Relaxed structures from a DFT study of the reaction GeH4(g) → GeH3* + H* (dissociative adsorption; GeH3 goes to the Al atom and H to the As atom) at two bonded surface atoms (bare Al and bare As) on clean AlAs(110)

They can include metastable forms, forms that only their symmetry keeps from distorting, and reference structures, such as a clean host or a free molecule. Many lattices were held, and may come from another functional. Learned potentials proposed many of the starting structures, and made any amorphous part.

A slab (30 Al, 30 As, 1 Ge and 16 H atoms), relaxed in r2SCAN+rVV10 with the first 24 atoms held:
77
Lattice="12.0183 0 0 0 11.331 0 0 0 25" pbc="T T F"
H 0 0.912 6
H 4.006 0.912 6
H 8.012 0.912 6
H 2.003 3.366 6.041
H 6.009 3.366 6.041
H 10.015 3.366 6.041
H 0 6.578 6
H 4.006 6.578 6
H 8.012 6.578 6
H 2.003 9.031 6.041
H 6.009 9.031 6.041
H 10.015 9.031 6.041
Al 0 0 7.29
Al 4.006 0 7.29
Al 8.012 0 7.29
As 2.003 4.249 7.29
As 6.009 4.249 7.29
As 10.015 4.249 7.29
Al 0 5.665 7.29
Al 4.006 5.665 7.29
Al 8.012 5.665 7.29
As 2.003 9.915 7.29
As 6.009 9.915 7.29
As 10.015 9.915 7.29
As -0.001 1.345 9.315
As 4.006 1.348 9.313
As 8.012 1.347 9.314
Al 2.001 2.761 9.267
Al 6.01 2.761 9.267
Al 10.016 2.761 9.267
As 0 7.012 9.315
As 4.007 7.009 9.313
As 8.012 7.011 9.316
Al 2.005 8.425 9.265
Al 6.008 8.424 9.264
Al 10.015 8.425 9.265
As 2.001 4.155 11.296
As 6.009 4.155 11.296
As 10.016 4.155 11.297
Al 0 5.586 11.287
Al 4.005 5.58 11.283
Al 8.011 5.583 11.288
As 2.002 9.824 11.292
As 6.009 9.826 11.29
As 10.015 9.821 11.293
Al -0.001 11.253 11.289
Al 4.005 11.255 11.286
Al 8.014 11.252 11.286
As 0.006 1.362 13.289
As 4.004 1.368 13.286
As 8.01 1.361 13.287
As 0.001 7.027 13.289
As 4.006 7.017 13.267
As 8.009 7.026 13.29
Al 2.005 2.798 13.381
Al 6.008 2.79 13.375
Al 10.017 2.779 13.372
Al 2.011 8.444 13.362
Al 6 8.444 13.356
Al 10.015 8.445 13.366
Al 0.005 5.176 14.84
Al 8.012 5.17 14.836
Al 4 10.848 14.83
Al 8.015 10.842 14.834
Al 12.016 10.841 14.834
Al 4.012 5.281 14.963
As 2.006 4.019 15.509
As 6.012 4.008 15.501
As 10.018 4.008 15.504
As 2.002 9.672 15.501
As 6.003 9.678 15.492
As 10.014 9.669 15.505
H 4.007 6.653 16.344
Ge 4.508 6.795 17.824
H 6.021 6.857 17.766
H 3.868 8.082 18.313
H 4.002 5.566 18.561

A slab (30 Al, 30 As, 1 Ge and 16 H atoms), relaxed in r2SCAN+rVV10 with the first 24 atoms held:
77
Lattice="12.0183 0 0 0 11.331 0 0 0 25" pbc="T T F"
H 0 0.912 6
H 4.006 0.912 6
H 8.012 0.912 6
H 2.003 3.366 6.041
H 6.009 3.366 6.041
H 10.015 3.366 6.041
H 0 6.578 6
H 4.006 6.578 6
H 8.012 6.578 6
H 2.003 9.031 6.041
H 6.009 9.031 6.041
H 10.015 9.031 6.041
Al 0 0 7.29
Al 4.006 0 7.29
Al 8.012 0 7.29
As 2.003 4.249 7.29
As 6.009 4.249 7.29
As 10.015 4.249 7.29
Al 0 5.665 7.29
Al 4.006 5.665 7.29
Al 8.012 5.665 7.29
As 2.003 9.915 7.29
As 6.009 9.915 7.29
As 10.015 9.915 7.29
As 0.001 1.345 9.316
As 4.007 1.346 9.315
As 8.014 1.352 9.311
Al 2.005 2.758 9.256
Al 6.009 2.762 9.266
Al 10.017 2.761 9.265
As 4.005 7.002 9.326
As 8.01 7.008 9.316
As 12.017 7.013 9.316
Al 2.008 8.422 9.265
Al 6.005 8.421 9.261
Al 10.01 8.422 9.261
As 2.005 4.165 11.276
As 6.012 4.162 11.289
As 10.015 4.16 11.297
Al 4.019 5.589 11.318
Al 8.011 5.591 11.296
Al 12.016 5.588 11.289
As 2.002 9.815 11.298
As 6.015 9.828 11.279
As 10 9.817 11.288
Al 4.007 11.245 11.284
Al 12.008 11.229 11.275
Al 8.008 11.263 11.284
As 11.987 1.334 13.277
As 4.016 1.359 13.284
As 7.985 1.372 13.285
Al 1.98 2.714 13.272
As 0.004 7.042 13.288
As 4.037 7.02 13.306
As 8.009 7.016 13.307
Al 5.992 2.831 13.379
Al 9.994 2.775 13.361
Al 2.043 8.452 13.384
Al 6.013 8.468 13.353
Al 10.006 8.451 13.366
H 2.535 5.185 14.344
Al 11.87 5.202 14.832
Al 4.012 10.84 14.836
Al 12.012 10.82 14.83
Al 8.011 10.851 14.831
Al 7.971 5.16 14.866
As 1.972 4.106 15.326
Al 4.234 5.678 15.377
As 5.993 3.997 15.525
As 9.962 3.965 15.525
As 2.006 9.687 15.512
As 6.017 9.675 15.499
As 10.006 9.669 15.504
Ge 3.575 6.679 17.524
H 2.062 6.924 17.591
H 4.26 7.987 17.925
H 3.888 5.653 18.624

A slab (30 Al, 30 As, 1 Ge and 16 H atoms), relaxed in r2SCAN+rVV10 with the first 24 atoms held:
77
Lattice="12.0183 0 0 0 11.331 0 0 0 25" pbc="T T F"
H 0 0.912 6
H 4.006 0.912 6
H 8.012 0.912 6
H 2.003 3.366 6.041
H 6.009 3.366 6.041
H 10.015 3.366 6.041
H 0 6.578 6
H 4.006 6.578 6
H 8.012 6.578 6
H 2.003 9.031 6.041
H 6.009 9.031 6.041
H 10.015 9.031 6.041
Al 0 0 7.29
Al 4.006 0 7.29
Al 8.012 0 7.29
As 2.003 4.249 7.29
As 6.009 4.249 7.29
As 10.015 4.249 7.29
Al 0 5.665 7.29
Al 4.006 5.665 7.29
Al 8.012 5.665 7.29
As 2.003 9.915 7.29
As 6.009 9.915 7.29
As 10.015 9.915 7.29
As -0.001 1.347 9.314
As 4.007 1.348 9.313
As 8.013 1.346 9.314
Al 2.002 2.76 9.265
Al 6.01 2.761 9.266
Al 10.015 2.761 9.265
As 0 7.013 9.315
As 4.006 7.01 9.313
As 8.012 7.012 9.315
Al 2.004 8.425 9.264
Al 6.008 8.425 9.264
Al 10.015 8.425 9.265
As 2.001 4.156 11.294
As 6.01 4.156 11.295
As 10.016 4.157 11.295
Al 0.001 5.586 11.286
Al 4.006 5.58 11.282
Al 8.012 5.585 11.287
As 2.003 9.826 11.292
As 6.008 9.825 11.292
As 10.014 9.822 11.294
Al -0.001 11.251 11.285
Al 4.006 11.256 11.287
Al 8.012 11.252 11.286
As 0.003 1.362 13.285
As 4.006 1.369 13.287
As 8.008 1.363 13.286
As 0.002 7.028 13.288
As 4.006 7.017 13.266
As 8.01 7.027 13.289
Al 2.003 2.793 13.377
Al 6.008 2.794 13.377
Al 10.015 2.78 13.369
Al 2.011 8.445 13.36
Al 6.001 8.444 13.36
Al 10.015 8.446 13.367
Al 0.001 5.174 14.836
Al 8.009 5.173 14.837
Al 4.006 10.847 14.829
Al 8.014 10.843 14.831
Al 12.016 10.843 14.832
Al 4.003 5.278 14.959
As 1.999 4.012 15.503
As 6.009 4.014 15.504
As 10.015 4.008 15.501
As 2.005 9.675 15.497
As 6.007 9.675 15.496
As 10.016 9.673 15.505
H 3.995 6.659 16.309
Ge 3.955 6.644 17.877
H 2.652 7.332 18.237
H 3.996 5.192 18.316
H 5.188 7.422 18.297

A slab (30 Al, 30 As, 1 Ge and 16 H atoms), relaxed in r2SCAN+rVV10 with the first 24 atoms held:
77
Lattice="12.0183 0 0 0 11.331 0 0 0 25" pbc="T T F"
H 0 0.912 6
H 4.006 0.912 6
H 8.012 0.912 6
H 2.003 3.366 6.041
H 6.009 3.366 6.041
H 10.015 3.366 6.041
H 0 6.578 6
H 4.006 6.578 6
H 8.012 6.578 6
H 2.003 9.031 6.041
H 6.009 9.031 6.041
H 10.015 9.031 6.041
Al 0 0 7.29
Al 4.006 0 7.29
Al 8.012 0 7.29
As 2.003 4.249 7.29
As 6.009 4.249 7.29
As 10.015 4.249 7.29
Al 0 5.665 7.29
Al 4.006 5.665 7.29
Al 8.012 5.665 7.29
As 2.003 9.915 7.29
As 6.009 9.915 7.29
As 10.015 9.915 7.29
Al 2.004 2.752 9.246
As 4.008 1.343 9.318
As 8.01 1.348 9.313
As 12.016 1.344 9.315
Al 6.009 2.764 9.268
Al 10.013 2.76 9.266
As -0.001 7.02 9.309
As 4.009 7.005 9.323
As 8.01 7.008 9.32
Al 2.012 8.425 9.267
Al 6.007 8.424 9.264
Al 10.009 8.425 9.263
As 2.005 4.183 11.245
As 6.011 4.158 11.295
As 10.011 4.161 11.297
Al 4.024 5.596 11.315
Al 8.006 5.593 11.304
Al 12.007 5.591 11.275
As 2.004 9.815 11.302
As 6.015 9.817 11.295
As 10.003 9.822 11.291
Al 4.011 11.24 11.287
Al 12.014 11.234 11.277
Al 8.006 11.259 11.288
Al 2.015 2.731 13.217
As 4.026 1.353 13.293
As 7.997 1.373 13.285
As 12.013 1.352 13.271
As 4.013 6.981 13.32
As 8.005 7.016 13.32
As -0.001 7.053 13.266
Al 6.002 2.827 13.391
Al 10.01 2.776 13.361
Al 2.049 8.441 13.385
Al 5.984 8.441 13.37
Al 9.998 8.46 13.371
Al 11.854 5.239 14.82
Al 0.012 10.848 14.842
Al 4.007 10.832 14.848
Al 8.007 10.851 14.832
Al 7.966 5.157 14.88
As 2.029 4.243 15.174
Al 4.177 5.617 15.373
As 6.001 3.985 15.53
As 9.977 3.972 15.531
As 2.002 9.67 15.514
As 6.015 9.674 15.507
As 10.018 9.69 15.503
H 0.634 1.685 16.615
H 3.993 6.491 16.684
Ge 1.814 2.616 16.929
H 3.1 1.787 16.957
H 1.589 3.304 18.269

A slab (30 Al, 30 As, 1 Ge and 16 H atoms), relaxed in r2SCAN+rVV10 with the first 24 atoms held:
77
Lattice="12.0183 0 0 0 11.331 0 0 0 25" pbc="T T F"
H 0 0.912 6
H 4.006 0.912 6
H 8.012 0.912 6
H 2.003 3.366 6.041
H 6.009 3.366 6.041
H 10.015 3.366 6.041
H 0 6.578 6
H 4.006 6.578 6
H 8.012 6.578 6
H 2.003 9.031 6.041
H 6.009 9.031 6.041
H 10.015 9.031 6.041
Al 0 0 7.29
Al 4.006 0 7.29
Al 8.012 0 7.29
As 2.003 4.249 7.29
As 6.009 4.249 7.29
As 10.015 4.249 7.29
Al 0 5.665 7.29
Al 4.006 5.665 7.29
Al 8.012 5.665 7.29
As 2.003 9.915 7.29
As 6.009 9.915 7.29
As 10.015 9.915 7.29
Al 2.005 2.752 9.247
As 4.009 1.343 9.319
As 8.011 1.348 9.312
As 12.017 1.344 9.316
Al 6.009 2.763 9.267
Al 10.014 2.759 9.265
As 0 7.02 9.309
As 4.009 7.005 9.323
As 8.011 7.008 9.32
Al 2.012 8.425 9.267
Al 6.007 8.424 9.264
Al 10.009 8.425 9.263
As 2.007 4.183 11.246
As 6.011 4.157 11.294
As 10.012 4.16 11.297
Al 4.025 5.596 11.316
Al 8.007 5.592 11.303
Al 12.008 5.59 11.275
As 2.005 9.814 11.302
As 6.016 9.818 11.294
As 10.005 9.822 11.291
Al 4.012 11.24 11.288
Al 12.016 11.234 11.278
Al 8.008 11.259 11.287
Al 2.016 2.73 13.219
As 4.028 1.353 13.293
As 7.999 1.372 13.284
As 12.014 1.352 13.273
As 4.016 6.982 13.318
As 8.007 7.014 13.319
As 0.001 7.051 13.266
Al 6.005 2.827 13.39
Al 10.011 2.775 13.359
Al 2.051 8.439 13.385
Al 5.987 8.44 13.368
Al 9.999 8.458 13.37
Al 11.858 5.237 14.822
Al 0.014 10.846 14.84
Al 4.011 10.829 14.846
Al 8.01 10.851 14.831
Al 7.969 5.156 14.88
As 2.035 4.246 15.173
Al 4.182 5.618 15.371
As 6.004 3.984 15.529
As 9.98 3.97 15.529
As 2.005 9.67 15.514
As 6.018 9.673 15.505
As 10.02 9.688 15.502
H 0.675 1.672 16.615
H 4.002 6.493 16.681
Ge 1.828 2.631 16.939
H 3.133 1.835 16.993
H 1.561 3.328 18.267

A slab (30 Al, 30 As, 1 Ge and 16 H atoms), relaxed in r2SCAN+rVV10 with the first 24 atoms held:
77
Lattice="12.0183 0 0 0 11.331 0 0 0 25" pbc="T T F"
H 0 0.912 6
H 4.006 0.912 6
H 8.012 0.912 6
H 2.003 3.366 6.041
H 6.009 3.366 6.041
H 10.015 3.366 6.041
H 0 6.578 6
H 4.006 6.578 6
H 8.012 6.578 6
H 2.003 9.031 6.041
H 6.009 9.031 6.041
H 10.015 9.031 6.041
Al 0 0 7.29
Al 4.006 0 7.29
Al 8.012 0 7.29
As 2.003 4.249 7.29
As 6.009 4.249 7.29
As 10.015 4.249 7.29
Al 0 5.665 7.29
Al 4.006 5.665 7.29
Al 8.012 5.665 7.29
As 2.003 9.915 7.29
As 6.009 9.915 7.29
As 10.015 9.915 7.29
Al 2.005 2.754 9.249
As -0.001 1.344 9.317
As 4.008 1.344 9.317
As 8.01 1.35 9.312
Al 6.008 2.764 9.267
Al 10.014 2.759 9.265
As 0.001 7.019 9.309
As 4.008 7.002 9.328
As 8.011 7.007 9.318
Al 2.013 8.424 9.267
Al 6.007 8.421 9.262
Al 10.009 8.423 9.261
As 2.006 4.176 11.256
As 6.01 4.158 11.294
As 10.013 4.159 11.296
Al 4.022 5.595 11.327
Al 8.006 5.589 11.3
Al 12.01 5.588 11.274
As 2.006 9.817 11.3
As 6.017 9.816 11.29
As 10.001 9.822 11.285
Al 4.016 11.24 11.285
Al 12.013 11.232 11.279
Al 8.006 11.261 11.286
Al 2.012 2.702 13.22
As 12.005 1.342 13.283
As 4.037 1.35 13.29
As 8 1.375 13.284
As 4.014 6.987 13.336
As 8.005 7.011 13.312
As 12.017 7.06 13.257
Al 6.008 2.833 13.393
Al 10.011 2.78 13.363
Al 2.049 8.446 13.383
Al 5.991 8.441 13.365
Al 9.994 8.456 13.359
Al 11.849 5.258 14.823
Al 0.005 10.814 14.827
Al 4.017 10.825 14.838
Al 8.014 10.851 14.825
Al 7.973 5.159 14.878
As 2.032 4.264 15.129
Al 4.171 5.617 15.391
As 6.007 3.993 15.532
As 9.982 3.976 15.531
As 2.009 9.674 15.516
As 6.026 9.672 15.499
As 10.012 9.671 15.497
H 1.849 3.336 16.306
Ge 3.732 6.676 17.575
H 2.226 6.901 17.782
H 4.416 8.008 17.884
H 4.158 5.703 18.689
